| Crystal | Symmetry | Theory | Remark | Excess enthalpy over a mechanical mixture of P1 HfZr₂S₂Te₃Se and P1 HfSn₂S₂Te₃Se [meV per atom] |
|---|---|---|---|---|
| HfZrSnS₂Te₃Se | Cm | HISS | doubtful: it includes the strain energy of another functional's geometry | -17.15 |